Computed values

the oxidative addition Pt(CH₃)₂(CO)₂(g) + SiH₂Cl₂(g) → Pt(SiH₂Cl)(CH₃)₂Cl(CO)₂(g) was studied in ωB97X-D3(BJ), where its Hirshfeld charge of Pt in the first reactant equals 0.27 e, its second reactant's reacting Si–Cl bond length equals 2.04 Å, its Si-Cl Mayer BO (reacting bond, reactant 2) equals 1.18 and its q_Hirshfeld(Si) in reactant 2 equals 0.35 e.